DFT results

| Crystal | Case | Theory | Remark | Change in the electron barrier on polarization switching (pointing away from the electrode minus toward it) [eV] |
|---|---|---|---|---|
| (0001)-oriented wurtzite Al0.67Sc0.33N between shorted (111)-oriented platinum electrodes | 8 cation planes thick, ordered alloy with zigzag chains of the rarer cation, fcc Pt strained to fit the film, abrupt single-domain model, with Nb in place of the metal of the electrode's first plane at its top interface, at the bottom electrode | TASK on r2SCAN+rVV10 geometries | the same calculation in r2SCAN+rVV10 missed its lab check; an electrode reconstructed; includes any change in the interface's bonding | -0.45 |
| a shorted capacitor of polar (Pca21) Hf0.5Zr0.5O2 (001) between O-ended RuO2(100) electrodes | 8 cation planes thick, ordered alloy, rutile RuO2 strained to fit the film, abrupt single-domain model, polarization counted from cubic fluorite, with 1 O removed for each outermost cation at its top interface, at the bottom electrode | PBEsol on r2SCAN+rVV10 geometries | the same calculation in r2SCAN+rVV10 missed its lab check; an electrode reconstructed; sensitive to spin; includes any change in the interface's bonding | 1.56 |
| TaN/o-Hf0.5Zr0.5O2/TaN stack in short circuit ((001)-oriented Pca2_1 film, Ta-terminated (111) electrodes) | 8 cation planes thick, ordered alloy, rock-salt TaN strained to fit the film, abrupt single-domain model, polarization counted from cubic fluorite, with 1 O added for each outermost cation at its top interface, at the bottom electrode | PBEsol on r2SCAN+rVV10 geometries | the same calculation in r2SCAN+rVV10 missed its lab check; an electrode reconstructed; includes any change in the interface's bonding | -0.72 |
| (0001)-oriented wurtzite AlN between shorted (111)-oriented vanadium electrodes | 8 cation planes thick, bcc V strained to fit the film, abrupt single-domain model | LDA on r2SCAN+rVV10 geometries | the same calculation in r2SCAN+rVV10 missed its lab check; an electrode reconstructed; includes any change in the interface's bonding | 0.30 |
| TiN/o-Hf0.5Zr0.5O2/TiN stack in short circuit ((001)-oriented Pca2_1 film, Ti-terminated (111) electrodes) | 8 cation planes thick, ordered alloy, rock-salt TiN strained to fit the film, abrupt single-domain model, polarization counted from cubic fluorite, with 1/2 O added for each outermost cation at its top interface, at the bottom electrode | RPBE on r2SCAN+rVV10 geometries | the same calculation in r2SCAN+rVV10 missed its lab check; electrons in the film probably pin an interface's barrier; includes any change in the interface's bonding | 0.43 |
| orthorhombic (Pca2_1) HfO2(111) ferroelectric capacitor with Ru(0001) electrodes at zero bias | 6 cation planes thick, hcp Ru strained to fit the film, abrupt single-domain model, polarization counted from cubic fluorite, with 1/2 O removed for each outermost cation at its top interface, at the bottom electrode | RPBE on r2SCAN+rVV10 geometries | the same calculation in r2SCAN+rVV10 missed its lab check; includes any change in the interface's bonding | -0.29 |